crystal; symmetry; method; result; measured
Cs3 La3 O8 Pu1; R-3m; r²SCAN+U; magnetic moment at the Pu site 3.58 μ_B; -
F4 Mn1 O2; P-1; r²SCAN+rVV10; "magnetic moment at the Mn site 2.59 μ_B; magnetic moment at the O site 0.48 μ_B"; -
Al1 Fe2 Hf2; Cmmm; r²SCAN; "magnetic moment at the Hf site -0.22 μ_B; magnetic moment at the Fe site 2.12 μ_B"; -
Eu3 Hg1 O1; Pm-3m; r²SCAN+rVV10; "magnetic moment at the Eu site 6.72 μ_B; magnetic moment at the Hg site 0.23 μ_B; magnetic moment at the O site -0.09 μ_B"; -
Ba2UF8; I4/mmm; r²SCAN+U; magnetic moment at the U site 1.71 μ_B; -
CoNi3Pt4; I4/mmm; r²SCAN; "magnetic moment at the Co site 2.24 μ_B; magnetic moment at the Pt site 0.40 μ_B"; -
Eu1 I1 O9 V2; Pbcm; r²SCAN; magnetic moment at the Eu site 5.97 μ_B; -
Co1 Ni3; Pmmm; r²SCAN; magnetic moment at the Co site 2.02 μ_B; Co1 Ni3 (Fm-3m): ordered moment = 1.9 μB (for Co, neutron diffraction)
F6 Fe1 Th1; I4/mmm; r²SCAN+U; magnetic moment at the Fe site 3.47 μ_B; -
Eu1 F6 Pd1; R-3; r²SCAN; "magnetic moment at the Eu site 6.02 μ_B; magnetic moment at the Pd site 0.54 μ_B"; -
Cu3 Fe1 Pd12; P4/mmm; r²SCAN; magnetic moment at the Fe site 3.56 μ_B; -
MnTeSe4; C2/m; r²SCAN+rVV10; "magnetic moment at the Mn site 3.42 μ_B; magnetic moment at the Te site 0.03 μ_B"; -
Ba3 O9 Rh2 Ru1; R3m; r²SCAN; magnetic moment at the Ru site 1.28 μ_B; -
Mn1 Ni2; I41/amd; r²SCAN; magnetic moment at the Mn site 3.56 μ_B; -
Ba1 Cr2 Ga1 O8; P-3; r²SCAN+U; magnetic moment at the Cr site 0.44 μ_B; -
Hf1 Mn9 Mo2; Cm; r²SCAN; magnetic moment at the Hf site -0.10 μ_B; -
Ag1 Br9 K3 Mn2; P-3m1; r²SCAN+U+rVV10; "magnetic moment at the Ag site -0.15 μ_B; magnetic moment at the Mn site 4.38 μ_B"; -
Ca1 Cu2 Ni3; P6/mmm; r²SCAN; magnetic moment at the Ni site 0.23 μ_B; -
Al8 Fe4 Mg1; I4/mmm; r²SCAN; "magnetic moment at the Mg site -0.06 μ_B; magnetic moment at the Fe site 2.00 μ_B"; -
Br4 Cs2 F2 U1; C2/m; r²SCAN+U; "magnetic moment at the U site 1.59 μ_B; magnetic moment at the F site -0.04 μ_B"; -
Co1 Fe1 Ni4; P21/m; r²SCAN; "magnetic moment at the Fe site 3.07 μ_B; magnetic moment at the Co site 1.94 μ_B"; -
Ag2 Cl6 Cr1 K1; R3; r²SCAN+U+rVV10; magnetic moment at the Cr site 2.76 μ_B; -
Nb3VTe8; P-6m2; r²SCAN+rVV10; magnetic moment at the V site 1.39 μ_B; -
O2 Te4 V3; C2/m; r²SCAN+rVV10; magnetic moment at the O site -0.08 μ_B; -
Mn1 O24 P6 Ta3; P1; r²SCAN+U; magnetic moment at the Mn site 3.34 μ_B; -
Fe2MnGa; Immm; r²SCAN; "magnetic moment at the Fe site 2.75 μ_B; magnetic moment at the Mn site 3.32 μ_B; magnetic moment at the Ga site -0.13 μ_B"; -
Ag2 Al1 Ba1 F8; P-1; r²SCAN; magnetic moment at the Ag site 0.30 μ_B; -
Ba1 Bi1 Rh1 Sb1; P4/nmm; r²SCAN+rVV10; magnetic moment at the Rh site 0.27 μ_B; -
Si4 U2 W3; P21/c; r²SCAN; magnetic moment at the U site 1.92 μ_B; -
Ac1 B2 Mo1 O6; R-3; r²SCAN+U; magnetic moment at the Mo site 1.81 μ_B; -
Ag1 Cs1 F6 K1; C2; r²SCAN; magnetic moment at the Ag site 0.38 μ_B; -
Cd1 F6 K3; P-1; r²SCAN; magnetic moment at the Cd site 0.22 μ_B; -